Compound & Symmetry & Case & Theory & Remark & Work function [eV] & observed \\
\hline
V-Mo compound VMo & - & slab model of the (001) surface, t_film ≈ 12 Å, surface ∥ parent {100}_cubic, outermost Mo → Cr & DFT-LDA & - & 4.14 & - \\
tetragonal La-Rh-Ni-Ga compound LaRhNiGa2(100) surface & P4/nmm, No. 129 & film 4.3 angstroms in thickness & DFT (PBEsol) & - & 2.78 & - \\
tetragonal Sr-Ca-Mg compound SrCa4Mg(110) surface & P4/mmm, No. 123 & film 8.5 angstroms in thickness & DFT (PBEsol) & - & 2.83 & - \\
trigonal titanium cobalt nickel silicide Ti2Co2NiSi4(11-20) surface & P-3m1, No. 164 & film 7.6 angstroms in thickness & HSE06 hybrid DFT & - & 4.44 & - \\
Sr-Rh-Ag compound Sr4RhAg & - & slab model of the (010) surface, ~14 Å thick, indexed on the ordered crystal's axes, outermost Sr replaced by Ca & vdW-DF-C09 & - & 1.79 & - \\
Zr2NbAg & - & (110) film, about 7 Å thick, with Cd for the outermost Ag & DFT (PBEsol) & - & 4.28 & - \\
magnesium tantalum germanide MgTaGe & - & slab model of the (001) surface, ~14 Å thick, indexed on the ordered crystal's axes, outermost Mg replaced by In & DFT (PBEsol) & - & 4.58 & - \\
W3MoC4 & - & (100) film, about 7 Å thick ({11-20} on the underlying hexagonal axes), with Nb for the outermost Mo & r2SCAN meta-GGA & - & 4.41 & - \\
tetragonal Y-Ru-Zn compound Y3Ru2Zn(110) surface & P4/mmm, No. 123 & film 9.6 angstroms in thickness & DFT (PBEsol) & - & 3.60 & - \\
Mg-Pd-Zn compound Mg4PdZn2 & - & slab model of the (0001) surface, ~7 Å thick, indexed on the ordered crystal's axes, outermost Mg replaced by In & r2SCAN meta-GGA & - & 4.55 & - \\
rhombohedral platinum telluride Pt3Te8(0001) surface & R-3, No. 148 & film 7.2 angstroms in thickness & DFT (PBEsol) & - & 4.62 & - \\
tetragonal Ba-La-Au compound BaLaAu4(100) surface & I-4m2, No. 119 & film 6.3 angstroms in thickness & r2SCAN+SOC & - & 3.31 & - \\
monoclinic cobalt silicide CoSi(100) surface & P21/c, No. 14 & film 7.6 angstroms in thickness & DFT (PBEsol) & - & 4.81 & CoSi (P213): work function = 4.87 eV (polycrystal) \\
HfTe & - & (11-20) film, about 7 Å thick, with S for the outermost Te & rMS-RPBEl & - & 3.17 & - \\
PoBiBr & P3m1 & sheet, 3 layers & DFT-LDA & doubtful: the k-mesh, or the interpolation on it, may be too coarse & 4.20 & - \\
monoclinic Mg-Pt-Ag compound Mg6Pt5Ag(001) surface & P2/m, No. 10 & film 13.7 angstroms in thickness & BLYP & - & 3.50 & - \\
NbSi & P213 & (001) surface, 7.5 Å film & HSE12s+SOC & - & 3.98 & - \\
tungsten telluride W3Te4 & - & slab model of the (10-11) surface, approx. thickness 14 Å, S instead of the outermost Te & rev-vdW-DF2 & - & 4.96 & - \\
tetragonal Sr4Sb2N(100) surface & I4/mmm, No. 139 & film 5.0 angstroms in thickness & HISS & - & 3.74 & - \\
tetragonal Mg-Mn-Pd compound Mg4MnPd5(110) surface & P4/mmm, No. 123 & film 4.3 angstroms in thickness & r2SCAN+rVV10 & not the ground state & 4.03 & - \\
monoclinic Pd-Ag-Sn compound PdAg4Sn(010) surface & C2/m, No. 12 & film 8.5 angstroms in thickness & r2SCAN+SOC & - & 4.47 & - \\
cubic Be-Cu compound BeCu(110) surface & Pm-3m, No. 221 & film 15.1 angstroms in thickness & DFT-LDA & - & 5.33 & - \\
hexagonal Ni3GeSi(11-20) surface & P-6m2, No. 187 & film 9.5 angstroms in thickness & DFT (PBEsol) & - & 5.00 & - \\
tetragonal U-Ni-In compound U2Ni2In(100) surface & P4/mbm, No. 127 & film 11.2 angstroms in thickness & DFT (PBEsol) & doubtful & 3.34 & - \\
tetragonal Mg-Pd compound MgPd8(100) surface & I4/mmm, No. 139 & film 4.1 angstroms in thickness & HSE06 hybrid DFT & - & 4.36 & - \\
ZrAu2Al2 & - & (100) film, about 8 Å thick, with Sn for the outermost Al & rMS-RPBEl & - & 4.50 & - \\
Ti2ZnO & Cmcm & (110) surface, 8.7 Å film & r2SCAN meta-GGA & - & 3.13 & - \\
LaZnSi & I41md & (110) surface, 4.5 Å film & AM05 & - & 2.68 & - \\
YPdAs & - & (100) film, about 14 Å thick (on the ordered crystal's own axes) & DFT (PBEsol) & - & 2.56 & - \\
YFeB & P4/nmm & (101) surface, 12.7 Å film & HSE06 hybrid DFT & doubtful & 4.28 & - \\
monoclinic Mg-Rh-Zn compound Mg3Rh2Zn4(100) surface & C2/m, No. 12 & film 4.2 angstroms in thickness & HSE06 hybrid DFT & - & 3.96 & - \\
tetragonal B2NP(100) surface & P-4m2, No. 115 & film 4.3 angstroms in thickness & PBEsol+D3(BJ) & doubtful & 5.61 & - \\